HSE06 hybrid DFT run on Mg5Y (space group P4/mmm) finished: near-Fermi-level density of states (DOS, window half-width ≈ 0.2 eV) = 0.349 states/eV per atom
MS0 run on Ru5InAl4 (space group P4/mmm), on the lattice of Fe5InAl4 finished: near-Fermi-level density of states (DOS, window half-width ≈ 0.2 eV) = 0.717 states/eV per atom
GGA-PBEsol run on NaInAs (space group C2/m) finished: near-Fermi-level density of states (DOS, window half-width ≈ 0.2 eV) = 0.101 states/eV per atom
GGA-PBEsol run on La3Cu (space group Cmcm) finished: near-Fermi-level density of states (DOS, window half-width ≈ 0.2 eV) = 1.123 states/eV per atom
BLYP run on LaAuCu2 (space group R3m) finished: near-Fermi-level density of states (DOS, window half-width ≈ 0.2 eV) = 0.634 states/eV per atom, ⟨v_F⟩ = 4.376 10⁵ m/s, total-energy difference E − E_Amm2 = 27.03 meV/atom
vdW-DF-cx run on Ga2B2N3P (space group P3m1) finished: near-Fermi-level density of states (DOS, window half-width ≈ 0.2 eV) = 0.131 states/eV per atom
HISS+SOC run on Ni2Ge (space group P-62m), on the lattice of Pt2Ge finished: near-Fermi-level density of states (DOS, window half-width ≈ 0.2 eV) = 0.255 states/eV per atom
GGA-PBEsol run on CaRh2O6 (space group P-31m) finished: near-Fermi-level density of states (DOS, window half-width ≈ 0.2 eV) = 0.820 states/eV per atom, spin polarisation of the electronic states near the Fermi level = 38.73 %, largest local magnetic moment (spin contribution) = 0.413 μB
DFT-LDA run on Ti6NiPt (space group Pm-3) finished: near-Fermi-level density of states (DOS, window half-width ≈ 0.2 eV) = 1.175 states/eV per atom
SOGGA run on IrNi5CuAg (space group Immm) finished: near-Fermi-level density of states (DOS, window half-width ≈ 0.2 eV) = 1.506 states/eV per atom, spin polarisation of the electronic states near the Fermi level = -28.50 %, largest local magnetic moment (spin contribution) = 0.244 μB
HISS run on CV2 (space group P-3m1), -1.2% strain applied along the [0001] axis finished: near-Fermi-level density of states (DOS, window half-width ≈ 0.2 eV) = 0.266 states/eV per atom, ⟨v_F⟩ = 3.251 10⁵ m/s, E_strain = 2.470 meV/atom, longitudinal stress in uniaxial tension (+) or compression (−) = -6.539 GPa
SG4 run on BaLaPd2P2 (space group P-3m1), -3.6% biaxial strain in (0001), no Poisson relaxation finished: near-Fermi-level density of states (DOS, window half-width ≈ 0.2 eV) = 0.274 states/eV per atom, E_strain = 51.06 meV/atom, average in-plane stress (σ_xx + σ_yy)/2 (tensile > 0) = -11.23 GPa
MS-PBEl run on FeZn (space group P4/mmm) finished: near-Fermi-level density of states (DOS, window half-width ≈ 0.2 eV) = 0.395 states/eV per atom, ⟨v_F⟩ = 5.686 10⁵ m/s, spin polarisation of the electronic states near the Fermi level = -27.23 %, largest local magnetic moment (spin contribution) = 2.511 μB
N12 run on PdNi3GeSi3 (space group R3), +2% strain applied along the [11-20] axis finished: near-Fermi-level density of states (DOS, window half-width ≈ 0.2 eV) = 0.345 states/eV per atom
SOGGA run on Sc2PdCu2 (space group I4/mmm) finished: near-Fermi-level density of states (DOS, window half-width ≈ 0.2 eV) = 0.458 states/eV per atom
GW (G₀W₀@PBEsol) run on WMoN2 (space group P-6m2) finished: near-Fermi-level density of states (DOS, window half-width ≈ 0.2 eV) = 0.512 states/eV per atom, ⟨v_F⟩ = 6.449 10⁵ m/s
MS-B86bl run on Ti2Ge (space group I4/mcm) finished: near-Fermi-level density of states (DOS, window half-width ≈ 0.2 eV) = 0.492 states/eV per atom
r2SCAN meta-GGA run on Co2Sn (space group P63/mmc), using the Co2Ge cell parameters finished: near-Fermi-level density of states (DOS, window half-width ≈ 0.2 eV) = 0.908 states/eV per atom, spin polarisation of the electronic states near the Fermi level = -51.72 %, largest local magnetic moment (spin contribution) = 0.943 μB
HSE06 hybrid DFT run on La3Pt2N3P2 (space group I4/mmm) finished: near-Fermi-level density of states (DOS, window half-width ≈ 0.2 eV) = 0.208 states/eV per atom
HSE06 hybrid DFT run on Mg6SnAl (space group P4/mmm) finished: near-Fermi-level density of states (DOS, window half-width ≈ 0.2 eV) = 0.348 states/eV per atom
r2SCAN meta-GGA run on bcc Ta, shear strain of +2.25% between the [001] and [110] directions finished: near-Fermi-level density of states (DOS, window half-width ≈ 0.2 eV) = 1.289 states/eV per atom, ⟨v_F⟩ = 6.079 10⁵ m/s, E_strain = 1.869 meV/atom, stress in shear = 1.518 GPa
mBEEF run on Cu2Te (space group Cmcm), +1% (010) biaxial strain finished: near-Fermi-level density of states (DOS, window half-width ≈ 0.2 eV) = 0.402 states/eV per atom
r2SCAN meta-GGA run on NbW4Mo2 (space group Cm), +3% biaxial strain in (001), no Poisson relaxation finished: near-Fermi-level density of states (DOS, window half-width ≈ 0.2 eV) = 0.387 states/eV per atom, E_strain = 53.34 meV/atom, average in-plane stress (σ_xx + σ_yy)/2 (tensile > 0) = 16.75 GPa
r2SCAN meta-GGA run on Ni2PtAl3 (space group P3m1), +0.5% (10-10) biaxial strain finished: near-Fermi-level density of states (DOS, window half-width ≈ 0.2 eV) = 0.465 states/eV per atom, E_strain = 0.495 meV/atom, average in-plane stress (σ_xx + σ_yy)/2 (tensile > 0) = 1.276 GPa